When an isolated pair of neutral Lu and Pb atoms (lowest electronic state found, classical scattering by the repulsive part of the potential, Lu striking Pb at rest, by laboratory energy) is calculated with scalar-relativistic r²SCAN (remark: not checked against measurements), the nuclear stopping cross section at 184 eV is 540 eV Å², the nuclear stopping cross section at 553 eV is 1050 eV Å², the nuclear stopping cross section at 1844 eV is 2050 eV Å² and the nuclear stopping cross section at 5533 eV is 3610 eV Å².